[r²SCAN] fcc Ca (111) surface (space group Fm-3m), Ca-terminated, with Ca beneath: isotropic surface stress f (tensile positive) = 0.0 N/m
[r2SCAN+rVV10] ordered W0.5Mo0.5Se2 (010) surface (space group Cmm2), terminated by 2 Se, with WMo beneath, from the bulk band edges: ionization potential (IP) = 5.16 eV
[HSE06] PdB2O4 (space group I-42d), point defect V_{Pd}, at (0, 0, 0), Wyckoff 4a (remark: further charges may be stable): (1-/2-) double acceptor level above the valence band = 0.79 eV, (1-/2-) double acceptor level below the conduction band = 2.13 eV
[HSE06] MnGeO3 ilmenite (0001) surface, Mn-terminated, with 3 O beneath, from the bulk band edges: conduction band minimum below the vacuum level = 1.48 eV
[r2SCAN+rVV10 with HSE06 band edges] beta-ZrNBr, point defect N_{i}, optimal growth conditions for forming the defect (remark: further charges may be stable): energy of defect formation with the Fermi level at the gap centre = 4.16 eV
[r2SCAN with HSE06 band edges] trirutile-type Bi2MgO6, point defect Cr_{Mg} (remark: further charges may be stable): unpaired electron count at charge +3 = 1, unpaired electron count at charge +2 = 2
[r2SCAN+rVV10 with HSE06 band edges] Sr3In2P4 (space group Pnnm), point defect P_{i}: (1+/0) donor level above the valence band = 0.51 eV, donor ionization energy (1+/0) = 0.82 eV, acceptor ionization energy (0/1-) = 0.97 eV, (0/1-) acceptor level below the conduction band = 0.36 eV
[r2SCAN+rVV10 with HSE06 band edges] Cd2Ge2As3P (space group C2), Ge on Cd's site, in the growth that favours it most (remark: further charges may be stable): energy of defect formation with the Fermi level at the gap centre = 1.10 eV
[r²SCAN] Mn5Si2 (100) surface (space group P41212), Mn-terminated, with Si beneath: outward relaxation of surface Mn atoms relative to the slab center = 0.08 Å
[r²SCAN] Sc2RuAg3 (100) surface (space group P4/mmm), RuAg2-terminated, with Sc2Ag beneath: vacuum work function = 4.03 eV
[HSE06] Ba5SrO6 (010) surface (space group C2/m), Ba2O2-terminated, with BaSrO2 beneath, from the bulk band edges: ionization potential (IP) = 3.44 eV
[r2SCAN+rVV10 with HSE06 band edges] GaS (space group P-6m2), point defect Cl_{S}, 2i site at (2/3, 1/3, 0.15): no-phonon line energy for hole trapping by the defect in charge state 0 = 1.61 eV, d_FC (hole capture, initial charge state 0) = 0.61 eV, mean energy of the phonons coupled to hole capture by a centre of charge 0 = 21 meV, lower bound on the Huang–Rhys factor S for hole capture in charge state 0 = 28.6, crossing-point barrier for nonradiative multiphonon hole capture by the center in charge state 0 = 0.41 eV, luminescence peak if a centre of charge 0 captures a hole radiatively = 1.00 eV
[DD-RSH-CAM] InAl2As3 (space group Cc), point defect As_{In}: (1-/2-) double acceptor level above the valence band = 2.15 eV, (1-/2-) double acceptor level below the conduction band = 0.02 eV
[r²SCAN] Y3Ni2In3 (11-21) surface (space group P-62m), terminated by a half-occupied layer of In, with Y beneath: vacuum work function = 3.55 eV
[r2SCAN with HSE06 band edges] Ca4Al2Si2O11 (space group C2), point defect P_{Si}: (1+/1-) transition level above the valence band = 4.83 eV, (1+/1-) transition level below the conduction band = 1.74 eV, (1-/3-) transition level above the valence band = 5.21 eV, (1-/3-) transition level below the conduction band = 1.36 eV
[r²SCAN] Mn3Co (101) surface (space group I4/mmm), Mn-terminated, with Mn, Mn and Co beneath: vacuum work function = 3.85 eV
[DD-RSH-CAM] Bi3In5S12 (space group C2/m), point defect In_{Bi}, site multiplicity 4, Wyckoff letter i, coordinates 0.45, 0, 0.29 (remark: further charges may be stable): (0/2-) transition level above the valence band = 1.79 eV, (0/2-) transition level below the conduction band = 0.44 eV
[PBE0] B4 ZnO, (Cl_{O}–S_{O}) defect complex: association energy for Cl_{O} (q = +1) + S_{O} (q = 0) → (Cl_{O}-S_{O}) (q = +1) (positive if bound) = -0.04 eV
[HSE06] zircon-type ZrSiO4, F interstitial migration, +1 charge state (remark: At the highest saddle the closed shell isn't the lowest electronic state; this method missed its lab check): migration barrier along [0 1 0] = 2.33 eV
[r2SCAN+rVV10] Ba3Zn2As4 (001) surface (space group C2/m), Ba-terminated, with As beneath: γ_surf = 0.75 J m-2
[r²SCAN] Ba3Sc2TaO9 (10-10) surface (space group P-3m1), BaScO-terminated, with 2 O and BaTaO beneath and, on the other side, terminated by 2 O, with BaScO, 2 O and BaTaO beneath: surface energy averaged over both terminations = 1.19 J m-2, azimuthally averaged mean surface stress (tensile > 0) = 0.4 N/m
[r2SCAN+rVV10] BaTeSe3 (space group Pnma), (011) surface, ending in half a plane of Te over Se: γ_surf = 0.41 J m-2
[r²SCAN] Nb3S4 (space group P63/m), neutral S vacancy, site 2c at 1/3 2/3 0.25, S-rich: unrelaxed formation energy E_f = 3.77 eV, ΔM_tot = 0.0 μB
[r2SCAN+rVV10] CrH16C8O2Br2 (001) surface (space group P-1), terminated by a half-occupied layer of H, with a half-occupied layer of H and C beneath, from the bulk band edges: ionization potential (IP) = 2.93 eV
[r2SCAN with HSE06 band edges] LiCl·H2O (space group Cmcm), point defect O_{i}: unpaired electron count at charge +2 = 0.00, unpaired electron count at charge +1 = 1, unpaired electron count at charge 0 = 0.00, unpaired electron count at charge -2 = 0.00
[DD-RSH-CAM] trigonal LiNbO3, point defect Y_{Nb} (remark: further charges may be stable): (4+/2+) transition level above the valence band = 1.90 eV, (4+/2+) transition level below the conduction band = 4.30 eV, (2+/2-) transition level above the valence band = 2.20 eV, (2+/2-) transition level below the conduction band = 4.01 eV
[r²SCAN] C15 ScAl2 (space group Fd-3m), neutral Sc vacancy, Sc-rich: unrelaxed formation energy E_f = 2.95 eV, ΔM_tot = 0.0 μB
[r²SCAN] scheelite-type KTcO4 (space group I41/a), (001) surface, ending in 2 O over KTc, from the bulk band edges: conduction band minimum below the vacuum level = 4.24 eV
[r²SCAN] Sc6Zn5Sn (100) surface (space group Cmmm), Sc6Zn5Sn-terminated, with Sc6Zn5Sn beneath: outward relaxation of surface Zn atoms relative to the slab center = -0.11 Å, outward relaxation of surface Sn atoms relative to the slab center = 0.39 Å
[r2SCAN+rVV10 with HSE06 band edges] CuAu-ordered GaSb0.5As0.5 (space group P-4m2), point defect As_{i}, optimal growth conditions for forming the defect: energy of defect formation with the Fermi level at the gap centre = 2.92 eV
[HSE06] Ca4SiN4 (10-1) surface (space group P21/c), Si-terminated, with N beneath, from the bulk band edges: conduction band minimum below the vacuum level = 1.89 eV
[HSE06] quadruple perovskite CaCu3Mn4O12 (space group Im-3), (100) surface, ending in 2 O over 2 O and 4 Mn, from the bulk band edges: conduction band minimum below the vacuum level = 6.26 eV